DFT results

| Compound | Space group | Case | Method | Remark | Result | lab value |
|---|---|---|---|---|---|---|
| caesium octahydrotriborate | Cmcm | neutral H vacancy (site 1 of 3), 72-atom cell | hybrid DFT (HSE06) | - | theoretical widest gap near the Fermi level 2.474 eV; theoretical gap between filled and empty levels 1.918 eV; net spin moment of the cell 1 μB; largest spin moment on one atom 0.060 μB | - |
| CsVI3 | P63/mmc | - | DFT (PBEsol) | not the ground state | largest spin moment on one atom 2.699 μB | ordered moment = 1.64 μB (CsNiCl3 type, for V, neutron diffraction) |
| NaSr2RuO6 | P21/c | - | hybrid DFT (HSE06) | doubtful | theoretical widest gap near the Fermi level 1.049 eV | - |
| Pd2Au5Ag | Pbam | Cd on the Au site (site 1 of 3), 1 in 20 | hybrid DFT (HSE06) | - | density of states within about 0.4 eV of the Fermi level 0.230 states/eV per atom | - |
| Ca2Zn3In | Cm | - | DFT (PBEsol) | - | lowest optical phonon at the zone centre (negative if imaginary) 73.37 cm⁻¹ | - |
| NiAu2Zn(110) | P4mm | 6.0 Å film | PET-OMat-S (machine-learned potential) | - | surface energy 1.0 J/m² | - |
| AgBS2 | P21 | (001) surface, 14.2 Å film | HISS | - | electron affinity 3.9 eV | - |
| Pt8Zn4SiGe3 | Cm | - | DFT (PBEsol) | - | formation energy -0.5 eV per atom | - |
| NbAu4 | R-3m | - | DFT (r2SCAN) | - | volume 18 Å³ per atom | - |
| chalcopyrite copper indium diselenide | - | As on the In site, 10% As | M06-SX | - | theoretical widest gap near the Fermi level 1.073 eV; theoretical gap between filled and empty levels 1.073 eV | undoped CuInSe2 (I-42d): band gap = 1.03 eV |
| NbPt3 | I4/mmm | Pd on the Pt site (site 1 of 2), 6.67% Pd | hybrid DFT (HSE06) | - | density of states within about 0.4 eV of the Fermi level 0.356 states/eV per atom | - |
| 1T-HfTe2 | P-3m1 | Se substituting for Te, 1 in 18 | r2SCAN+SOC | - | density of states within about 0.4 eV of the Fermi level 0.218 states/eV per atom | - |
| ZrSn3S4Se4 | C2/m | Br on the S site (next to 2 Sn and 1 Zr), 1 in 8 | r2SCAN+SOC | - | theoretical widest gap near the Fermi level 0.356 eV; theoretical gap between filled and empty levels 0.000 eV | - |
| InGa3Se2S2 | P-3m1 | neutral Ga vacancy (next to 1 In and 3 S), 48-atom cell | rVV10 | doubtful | net spin moment of the cell 0.369 μB; largest spin moment on one atom 0.030 μB | - |
| PbHgZn2Te4 | Pmm2 | neutral Te vacancy (next to 1 Hg, 1 Pb and 2 Zn), 32-atom cell | hybrid DFT (HSE06) | - | mean outward shift of the defect site's first shell of neighbours -0.510 Å; largest shift of a host atom 2.654 Å | - |
| Rh3Cu(11-20) | R-3m | 6.7 Å film | DFT (PBEsol) | - | density of states within about 0.2 eV of the Fermi level 1.556 states/eV per atom | - |